Zn₃S₂Te in P3m1 | DFT (PBEsol) | lowest ω_opt(Γ) (< 0 if imaginary): 43.57 cm^-1